First-principles data

[HSE06] thallium gold sulfide TlAuS2 [Cmcm, #63], on the lattice of KAuS2: calculated band-gap energy = 1.49 eV
[HSE06] strontium calcium iridium oxide SrCaIr2O6 [C2/m, #12]: calculated band-gap energy = 0.00 eV
[r²SCAN+SOC] intermetallic CuTl5 [P4/mmm, #123]: calculated band-gap energy = 0.00 eV
[r²SCAN+D3(BJ)] Ga3B3As4Bi2 [P3m1, #156], on the lattice of Ga3B3As4Sb2: calculated band-gap energy = 0.00 eV